1. Cd2Ge2As3P (C2): HSE06 (remark: doubtful: it includes the strain energy of another functional's geometry) ΔE_mix vs. I-42d CdGeP2 and I-42d CdGeAs2 2.733 meV atom⁻¹
2. CdGeAsP (I212121): WC (remark: doubtful: it includes the strain energy of another functional's geometry) ΔE_mix vs. I-42d CdGeP2 and I-42d CdGeAs2 5.931 meV atom⁻¹